NaSnP [R3m] was studied in HLE17, where its average electron effective mass equals 0.32 m₀.